La2Co2Cu in Immm / r²SCAN / average spin moment per Co atom including induced moments: 1.12 μ_B
orthorhombic YBi2 intermetallic in Pnma / r2SCAN+rVV10 / maximum ρλ over the transport axes: 44.9 ×10⁻¹⁶ Ω m²
PuPd2Si2 in I4/mmm / r²SCAN / crystallographic density Dx: 9.87 g cm⁻³
orthorhombic Co2RhSn3 intermetallic in Cmmm / r²SCAN / Co-projected spin moment magnitude from a calculation with spin-orbit coupling: 1.25 μ_B
AgSnF5 in C2/c / r²SCAN / Eg (r2SCAN, no SOC): 1.84 eV
tetragonal YRhCuSi2 (yttrium rhodium copper silicide) in I-4m2 / r²SCAN / real dielectric function ε1(633 nm): -4.5 / dielectric loss factor ε″ at 633 nm wavelength: 10
orthorhombic VCo6Al5 intermetallic in Cmmm / r²SCAN / average volume per atom: 12 Å³/atom
triclinic Ta3Nb2Au2 intermetallic in P-1 / r²SCAN / interband ε2 at 0.5 eV: 105 / interband ε2 at 0.75 eV: 77 / interband ε2 at 1 eV: 60 / interband ε2 at 1.25 eV: 46 / interband ε2 at 1.5 eV: 36 / interband ε2 at 2 eV: 26